We ran HSE on ordered Rb0.5Na0.5MgSb (P4mm, tetragonal) and found that its calculated least direct gap is 1.54 eV, its calculated band gap with spin-orbit coupling is 1.31 eV and its calculated least direct gap with spin-orbit coupling is 1.34 eV. When SrGd2Al2O7 (I4/mmm) is calculated with r²SCAN, the field gradient Vzz (Sr) is 4.49 ×10²¹ V/m², the field gradient's asymmetry (Sr) is 0.00, the quadrupole coupling size (Sr) is 33.1 MHz, the highest NQR line (Sr) is 5.52 MHz, the field gradient Vzz (Gd) is -20.5 ×10²¹ V/m² and the field gradient's asymmetry (Gd) is 0.00. When CaSiZn (P63/mmc, hexagonal) is calculated with r²SCAN, the permittivity at 633 nm (ε1) is 15 and the permittivity at 633 nm (ε2) is 26. When Cu2NiSe4 (P-1) is calculated with r²SCAN, the energy of formation is -0.19 eV/atom.